DFT results

formula	functional	volume [Å³/atom]
braggite PdPt3S4	r2SCAN meta-GGA	17.2